Within DFT-HSE06, a Ta dopant on a Hf site (Ta_Hf) in HfO2 (hafnium oxide) [Pca2_1] (charge -1, spin 1, about C1 symmetry, nucleus: Hf with 7 O at 2.05 to 2.23 Å, 3.42 Å from the atom with the most spin, mean of 2 alike) (remark: hardly checked against measurements for such a metal; the electron may be partly the host's own; the isotropic part lacks core polarization) is found to have a principal ¹⁷⁷Hf hyperfine value (smallest in size) of 7.56 MHz, a principal ¹⁷⁷Hf hyperfine value (middle in size) of 8.10 MHz and a principal ¹⁷⁷Hf hyperfine value (largest in size) of 8.42 MHz.